First-principles data

| Compound | Symmetry | Functional | Remark | Result |
|---|---|---|---|---|
| Mn$_3$BeS$_4$ | Cm, no. 8 | PBEsol | doubtful | mean electron effective mass 2.27 electron masses |
| Ga$_4$C$_3$ | R$\bar{3}$m, no. 166 | HISS | - | calculated smallest direct gap 2.872 eV |